Q: What does r²SCAN give for LaAu2HgCd8 (I4_1/amd)?
A: The ΔH_f is -0.26 eV/atom.

Q: What does r²SCAN give for K2ThOs4Si2P2 (I4/mmm)?
A: The ΔH_f is -0.57 eV/atom.

Q: What does PBEsol give for TaV3Te2 (C2/m)?
A: The ΔH_f is -0.20 eV/atom.

Task: estimate the HSE06 result for Zn2Mo3O8 (P6_3mc).
Answer: ΔH_f -1.84 eV/atom

Task: estimate the r²SCAN result for Zr7CuC6 (R-3).
Answer: ΔH_f -0.80 eV/atom

Q: What does r²SCAN give for BaCuGa (I4_1md)?
A: The ΔH_f is -0.23 eV/atom.

Task: estimate the r2SCAN+U result for La7Ni8InO16(O2)8 (P1).
Answer: ΔH_f -1.78 eV/atom

Q: What does B3LYP give for Mg2Pt3O8 (R-3m)?
A: The ΔH_f is -1.35 eV/atom.

Task: estimate the HSE06 result for La4Zn3W3O18 (C2).
Answer: ΔH_f -2.59 eV/atom

Task: estimate the HSE06 result for MgGa2O4 (P2/c).
Answer: ΔH_f -2.25 eV/atom

Q: What does r²SCAN give for Ti2ZnN (C2/m)?
A: The ΔH_f is -1.12 eV/atom.

Task: estimate the r2SCAN+rVV10 result for Sr3Si2As4 (C2/c).
Answer: ΔH_f -1.01 eV/atom

Q: What does r²SCAN give for Ag2CuGaS4 (I-42m)?
A: The ΔH_f is -0.34 eV/atom.

Q: What does r²SCAN give for Mo3Ge2Si4 (I4/mmm)?
A: The ΔH_f is -0.34 eV/atom.

Task: estimate the r2SCAN+rVV10 result for BaHgS2 (Pa-3).
Answer: ΔH_f -1.36 eV/atom

Q: What does r²SCAN give for Co7GeN (F-43m)?
A: The ΔH_f is 0.07 eV/atom.

Task: estimate the r²SCAN result for Ca2TaSbO7 (C2/m).
Answer: ΔH_f -2.83 eV/atom

Task: estimate the r2SCAN+U result for ZnNi9O10 (P-1).
Answer: ΔH_f -1.27 eV/atom

Task: estimate the rev-vdW-DF2 result for Lu2Se2S (R-3m).
Answer: ΔH_f -1.83 eV/atom

Q: What does r²SCAN give for Ti4Au5C3 (Pmmn)?
A: The ΔH_f is -0.58 eV/atom.

Q: What does r2SCAN+D4 give for Sc3Bi2Br2 (R-3m)?
A: The ΔH_f is -1.22 eV/atom.

Q: What does HSE06 give for B3SeS2 (C2/m)?
A: The ΔH_f is -0.39 eV/atom.

Q: What does r²SCAN give for Zr12O23 (P1)?
A: The ΔH_f is -3.66 eV/atom.

Task: estimate the r²SCAN result for HfNi4Cd (F-43m).
Answer: ΔH_f -0.34 eV/atom

Q: What does r2SCAN+rVV10 give for Cd3ZnTe4 (I-42m)?
A: The ΔH_f is -0.52 eV/atom.

Q: What does r²SCAN give for TiTa3Si2 (P21/m)?
A: The ΔH_f is -0.63 eV/atom.

Q: What does r2SCAN+rVV10 give for YAg3Te3 (R-3)?
A: The ΔH_f is -0.64 eV/atom.

Task: estimate the r²SCAN result for NbRh3Ga2 (P2_1/m).
Answer: ΔH_f -0.68 eV/atom

Q: What does r²SCAN give for Ti3CrC4 (R-3m)?
A: The ΔH_f is -0.70 eV/atom.

Task: estimate the PBEsol result for Lu2YSiC (Cmcm).
Answer: ΔH_f -0.55 eV/atom

When TiAl3 (I4/mmm) is measured, the formation enthalpy is -145.2 kJ/mol, or -0.37622 eV/atom (from fcc Al and alpha-Ti).
Q: What does r²SCAN give for L12 TiAl3?
A: The ΔH_f is -0.41 eV/atom.

Q: What does SCAN give for Ba3SiTe5 (P4/ncc)?
A: The ΔH_f is -1.35 eV/atom.